Computed values

With rev-vdW-DF2, we obtain for S_Te in W3TaSe7Te in #156 (1 out of 4) an electronic DOS in a window of about ±0.4 eV centered on the Fermi energy of 0.211 states/eV per atom.
Calculations on Cd_Ti in L12 Pt3Ti in #221 (1 out of 8) with r²SCAN+SOC (remark: doubtful) yield an electronic DOS in a window of about ±0.4 eV centered on the Fermi energy of 0.397 states/eV per atom.
With r2SCAN meta-GGA, we obtain for CuPdPt2Sc4 in #166 an electronic DOS in a window of about ±0.4 eV centered on the Fermi energy of 0.599 states/eV per atom.
Calculations on P_Pt in PtTe in #166 (1 out of 14) with optB88-vdW yield an electronic DOS in a window of about ±0.4 eV centered on the Fermi energy of 0.491 states/eV per atom.
With r2SCAN meta-GGA, we obtain for neutral Zn_i in Zn4Ag3MgBa2 in #115 (30-atom simulation cell) an electronic DOS in a window of about ±0.4 eV centered on the Fermi energy of 0.516 states/eV per atom.
Calculations on an atomically thin sheet of MoTiSe4 with WC yield an electronic DOS in a window of about ±0.4 eV centered on the Fermi energy of 0.618 states/eV per atom.
With DFT (PBEsol), we obtain for Zn_Ge (next to 10 Mo) in Mo5Ge3 in #15 (1 out of 12) an electronic DOS in a window of about ±0.4 eV centered on the Fermi energy of 0.617 states/eV per atom.
Calculations on Cr_Ta in beta-ditantalum nitride (1 out of 18) with DFT (PBEsol) yield an electronic DOS in a window of about ±0.4 eV centered on the Fermi energy of 0.435 states/eV per atom, a spin polarization around the Fermi energy of 4.44 %, a total magnetic moment per cell of 0.707 μB and a maximum atom-resolved spin moment of 0.640 μB.
Calculations on Eu4Zn7CuGa8 in I-42m with HISS (remark: not the ground state; doubtful) yield an electronic DOS in a window of about ±0.4 eV centered on the Fermi energy of 0.319 states/eV per atom.
With r2SCAN meta-GGA, we obtain for Bi_Sn (site 2 of 2) in Sn4MgSe5 in #12 (1 out of 12) an electronic DOS in a window of about ±0.4 eV centered on the Fermi energy of 0.177 states/eV per atom.
Calculations on a neutral Se vacancy (site 1 of 3) in TiSn3S5Se3 in P1 (24-atom cell) with DFT-LDA yield an electronic DOS in a window of about ±0.4 eV centered on the Fermi energy of 0.172 states/eV per atom.
Calculations on GaTi4C2S in #187 with DFT-LDA yield an electronic DOS in a window of about ±0.4 eV centered on the Fermi energy of 0.354 states/eV per atom.
With HSE06 hybrid DFT, we obtain for a neutral N vacancy in TiNbWN3 in P-6 (36-atom cell) an electronic DOS in a window of about ±0.4 eV centered on the Fermi energy of 0.135 states/eV per atom.
Calculations on Rh2Ir5Pt in C222 with SCAN+rVV10 yield an electronic DOS in a window of about ±0.4 eV centered on the Fermi energy of 0.923 states/eV per atom and an energy of mixing ΔE_mix (reference states: RhPt3 and RhIr3, both in space group I4/mmm) of 16.49 meV/atom.
Calculations on Zn_Au (site 1 of 2) in Au4LaBa in #119 (1 out of 20) with DFT (PBEsol) yield an electronic DOS in a window of about ±0.4 eV centered on the Fermi energy of 0.526 states/eV per atom.
Calculations on Hf_Ti in ZnTi in #123 (1 out of 16) with DFT (PBEsol) yield an electronic DOS in a window of about ±0.4 eV centered on the Fermi energy of 0.991 states/eV per atom.
With r2SCAN meta-GGA, we obtain for Cr_Ta (site 1 of 2) in 6R-tantalum disulfide (1 out of 8) an electronic DOS in a window of about ±0.4 eV centered on the Fermi energy of 0.387 states/eV per atom, a spin polarization around the Fermi energy of -9.24 %, a total magnetic moment per cell of 4.123 μB and a maximum atom-resolved spin moment of 2.662 μB.
Calculations on Ga_Cd in Cs2Cd2AsBi in #99 (1 out of 8) with HSE12 yield an electronic DOS in a window of about ±0.4 eV centered on the Fermi energy of 0.066 states/eV per atom.
With HSE06 hybrid DFT, we obtain for Rh5MoV4 in #123 an electronic DOS in a window of about ±0.4 eV centered on the Fermi energy of 0.746 states/eV per atom.
Calculations on UPO4Cl in Cmcm with DFT (PBEsol) (remark: doubtful) yield an electronic DOS in a window of about ±0.4 eV centered on the Fermi energy of 0.803 states/eV per atom and a spin polarization around the Fermi energy of 99.68 %.
With HISS, we obtain for neutral Ga_i in GaRh2YSi in #129 (30-atom simulation cell) an electronic DOS in a window of about ±0.4 eV centered on the Fermi energy of 0.272 states/eV per atom.
With DFT (PBEsol), we obtain for Ag substituting for Mg in BaMgCu2 in R-3m (1 in 8) an electronic DOS in a window of about ±0.4 eV centered on the Fermi energy of 0.509 states/eV per atom.
Calculations on Mn_Cu in CuBaSi in #187 (1 out of 12) with DFT (PBEsol) yield an electronic DOS in a window of about ±0.4 eV centered on the Fermi energy of 0.713 states/eV per atom, a spin polarization around the Fermi energy of 3.69 %, a total magnetic moment per cell of 3.8 μB and a maximum atom-resolved spin moment of 3.309 μB.
With HSE06 hybrid DFT, we obtain for Cu3Ba2O5 in #12 an electronic DOS in a window of about ±0.4 eV centered on the Fermi energy of 0.197 states/eV per atom.
With DFT-LDA, we obtain for Al5CuNi6 in #71 an electronic DOS in a window of about ±0.4 eV centered on the Fermi energy of 0.503 states/eV per atom.
With HSE12s, we obtain for Te_Se (site 2 of 2) in GaY8P3Se4 in #166 (1 out of 8) an electronic DOS in a window of about ±0.4 eV centered on the Fermi energy of 0.246 states/eV per atom.
Calculations on Mg7Sb in #187 with r2SCAN meta-GGA (remark: doubtful) yield an electronic DOS in a window of about ±0.4 eV centered on the Fermi energy of 0.374 states/eV per atom.
With r²SCAN+rVV10, we obtain for neutral V_Zr in Pt2MnZr in #123 (32-atom simulation cell) an electronic DOS in a window of about ±0.4 eV centered on the Fermi energy of 0.481 states/eV per atom, a spin polarization around the Fermi energy of -65.22 %, a total magnetic moment per cell of 27.57 μB and a maximum atom-resolved spin moment of 3.940 μB.
With TM, we obtain for Al6NbTi5 in #71 an electronic DOS in a window of about ±0.4 eV centered on the Fermi energy of 0.790 states/eV per atom.
With DFT (PBEsol), we obtain for FeTaGe in #189 an electronic DOS in a window of about ±0.4 eV centered on the Fermi energy of 0.776 states/eV per atom.
With r²SCAN+D3(BJ)-ATM, we obtain for In_Ag (14-fold site) in Ag3ScCa2 in #123 (1 out of 12) an electronic DOS in a window of about ±0.4 eV centered on the Fermi energy of 0.680 states/eV per atom.
Calculations on tin telluride in #164 with r2SCAN meta-GGA yield an electronic DOS in a window of about ±0.4 eV centered on the Fermi energy of 0.193 states/eV per atom.